DFT results

Compound & Symmetry & System & Theory & Remark & Result \\
\hline
bixbyite indium oxide & - & Tc$_{In}$ defect, charge +2, spin 1, on the In site with 6 O at a mean 2.19 Å, about C2 symmetry, nucleus: Tc with 6 O at 1.90 to 2.13 Å, part of the defect and with the most spin & DD-PBE0 on HSE06 geometries & not checked against measurements & eQV_zz/h for the technetium-99 nucleus 41.0 MHz \\
rutile titanium dioxide & P4$_2$/mnm, #136 & Tc$_{Ti}$ defect, charge -2, spin 3/2, about Cs symmetry, nucleus: Tc with 6 O at 1.97 to 2.06 Å, part of the defect and with the most spin & HSE06 hybrid DFT & not checked against measurements; this charge is never the stable one & eQV_zz/h for the technetium-99 nucleus -16.8 MHz; EFG asymmetry parameter η 0.71 \\
wurtzite ZnO & P63mc & Tc on Zn's site, charge +3, spin 1, about C3v symmetry, nucleus: Tc with 5 O at 1.83 to 2.11 Å, part of the defect and with the most spin & PBEsol on HSE06 geometries & not checked against measurements & eQV_zz/h for the technetium-99 nucleus 41.5 MHz \\
monoclinic HfO$_2$ & - & Tc substituting for Hf, charge -2, spin 1/2, about C1 symmetry, nucleus: Tc with 6 O at 2.07 to 2.33 Å, part of the defect and with the most spin & DD-PBE0 on HSE06 geometries & not checked against measurements; the sign means little, as η is near 1 & eQV_zz/h for the technetium-99 nucleus 24.8 MHz \\